r²SCAN predicts that praseodymium iron silicide (PrFeSi) (P4/nmm) has a Drude plasma energy ħΩ_p of 2.01 eV, an rms electron group velocity at EF of 2.15 ×10⁵ m/s, a ρ0λ product of 29.6 ×10⁻¹⁶ Ω m², a lowest plasma frequency ωp of 1.85 eV, a maximum plasma frequency of 2.30 eV and a best-axis ρλ of 23.7 ×10⁻¹⁶ Ω m².

r2SCAN+rVV10 predicts that Sr2Au4SnSb3 (P-4m2) has a Drude plasma energy ħΩ_p of 3.47 eV, an rms electron group velocity at EF of 5.90 ×10⁵ m/s, a ρ0λ product of 26.3 ×10⁻¹⁶ Ω m², a lowest plasma frequency ωp of 3.03 eV, a maximum plasma frequency of 3.67 eV and a best-axis ρλ of 24.0 ×10⁻¹⁶ Ω m².